Simulation summary

crystal & symmetry & method & result \\
\hline
tetragonal TiSrO$_2$ & I4/mmm & r2SCAN+U & net magnetic moment 0.00 μB/atom \\
pyrite-type NiS$_2$ & Pa$\bar{3}$ & r2SCAN & shear modulus 70 GPa; Young's modulus 168 GPa \\